{"formula": "FePtPdNi", "sg": "Pmmm", "xc": "PBE", "longest Pd–neighbour distance in the first coordination sphere [Å]": 2.726}